First-principles data

When Mg2In7 (P-31m) is calculated with LDA (remark: doubtful: the k-mesh, or the interpolation on it, may be too coarse), the density of states within about 0.2 eV of the Fermi level is 0.295 states/eV per atom. When Ba2Ir2BGe2 (C2/m, No. 12) is calculated with HSE06, the density of states within about 0.2 eV of the Fermi level is 0.267 states/eV per atom.